{"compound": "In2MgSr3", "space_group": "P4/mmm", "method": "DFT-LDA", "remark": "doubtful: it includes the strain energy of another functional's geometry", "heat of formation [eV per atom]": -0.34}
{"compound": "La3Sn", "space_group": "Pm-3m", "method": "HSE", "remark": "doubtful: it includes the strain energy of another functional's geometry", "heat of formation [eV per atom]": -0.52}